When an As dangling bond (backed by two Ga and one As) near the interface of Al2O3 on As-terminated GaAs(001) (1.6 Å into the GaAs from interface 2, the lower As-terminated (001) face of GaAs against Al2O3, total charge 0, reaction: As-H + H′2 → As-H′ + HH′) is calculated with r2SCAN (remark: one path at one site in one model; an end point may not be fully relaxed; the path dips below its end; not checked against measurements), the reaction energy (final less initial state) is 0.00 eV.

When the reaction SiH3N(CH3)2* → SiH2N(CH3)2* + H* on Si-terminated PtSi(011) (axes b < a < c) precovered with 3.8 PF3 per nm² (surface cell area 1.58 nm²) is calculated with harmonic transition-state theory on rev-vdW-DF2 (remark: this method missed its lab check on clean surfaces' barriers; counts from the reactant's rearranged layer; any barrier to entering the layer is left out; may be too fast, as any rise to the separated fragments isn't counted), the log10 of the reaction probability per collision from the gas (300 °C, if the layer doesn't block it) is -2.4.

We ran r2SCAN+rVV10 on the etch step *TiF + *O + HF(g) + HF(g) → *TiF-F + *O-H + HF(g), where F is shared with Ti (HF splitting its H-F bond over TiF and O, with a second HF as the proton's relay) on fluorinated anatase TiO$_2$(101) with terminal F at 5.2 per nm² and bridging F at 5.2 per nm² (at a site with one Ti that starts bonded to O at 1.86, O at 1.93, O at 1.93, O at 1.96, O at 2.00 and F at 1.98 Å, 1.16 nm² cell) and found that its length of the new Ti-F bond in the product is 2.03 Å and its length of the new O-H bond in the product is 0.98 Å.

When vacancy-assisted Pd migration in orthorhombic MoN [Pnma] (on the Mo site, paired with a V_Mo, axes b < c < a) is calculated with r2SCAN (remark: not checked against measurements; the perfect host can distort, which makes this less sure; a structure wasn't relaxed in its final electronic state), the solute-vacancy binding energy (positive if they attract) is 0.43 eV.

We ran PW6B95-D3(BJ)//ωB97X-D3(BJ) on the reactant complex of the gas-phase insertion Al(CH3CH(CH3)O)(CH3)2 + GeH2 → Al(CH3CH(CH3)O)(GeH2CH3)(CH3) (spin multiplicity 1) (remark: not checked against measurements) and found that its enthalpy at 298 K relative to the separated reactants is -153.0 kJ/mol.

We ran harmonic transition-state theory on RPBE//rev-vdW-DF2 on the elementary step Ni(CH$_2$CHCH$_2$)$_2$* → Ni(CH$_2$CHCH$_2$)(CH$_2$CHCH)* + H* on NiSi$_2$(111) (Si termination) with CH$_2$CHCH$_2$ pre-adsorbed at 5.2 per nm² (surface cell area 1.15 nm²) (remark: the layer has a lower arrangement that the search missed; the layer rearranges into a higher form than its reference, and a lower one may exist; the search may have missed a lower arrangement of the layer; any barrier to entering the layer is left out; may be too fast, as any rise to the separated fragments isn't counted) and found that its log10 of the reaction probability per collision from the gas (300 °C, if the layer doesn't block it) is -35.6.

We ran rev-vdW-DF2 on CH$_3$* on Al/Rh-terminated RhAl(110) precovered with 4.0 Cl*/nm² (surface cell area 1.01 nm²) and found that its shortest bond from adsorbate C to surface Rh is 2.25 Å, its shortest bond from adsorbate C to surface Al is 2.39 Å and its longest C-H bond length within the adsorbate is 1.12 Å.

When Zr-site Ge paired with Zr-site Si ($\mathrm{Ge_{Zr}}$–$\mathrm{Si_{Zr}}$) in m-ZrO$_2$ (charge 0, atom: Si with 4 O at 1.65 to 1.71 Å, part of the defect) is calculated with r2SCAN, the Bader charge of Si (ground state) is 3.18 e.